LDA run on HfSnSe4 (P4/mmm), external pressure of 2 GPa finished: calculated band gap = 0.00 eV